Simulation summary

Crystal, Space group, Method, Remark, ΔEf [eV/atom]
orthorhombic ZrTiSi, Ima2, PBEsol, -, -0.75
monoclinic Ge3Si, C2/m, optB86b-vdW, doubtful: it includes the strain energy of another functional's geometry, 0.03
tetragonal Lu4SiGe3S4, I-42m, r2SCAN+SOC, -, -1.44
orthorhombic HfScTa2Ga2, Imma, SCAN, doubtful: it includes the strain energy of another functional's geometry, -0.42
monoclinic Sr3CaAg6In2, Pm, PET-OMat-S (machine-learned potential), -, -0.34
tetragonal Hf2Au3Li, P4mm, PBEsol, -, -0.44
cubic MgY3O, Pm-3m, r2SCAN, -, -1.35
CuAu-type silver indium disulfide, -, PET-OMat-S (machine-learned potential), -, -0.44